Calculated properties

[DFT-PBEsol] SnTi3O8 (space group R-3) (remark: doubtful: the cell and its end members may not have kept one structure): excess enthalpy over a mechanical mixture of Pa-3 SnO2 and Pa-3 TiO2 = 4.161 meV atom⁻¹